Calculated properties

monoclinic H$_3$KN$_2$Sr (#11); vdW-DF3-opt2; V/N: 13 Å³/atom
NaLiSr4BiAsTe2 (Pmmn); r2SCAN+rVV10; V/N: 32 Å³/atom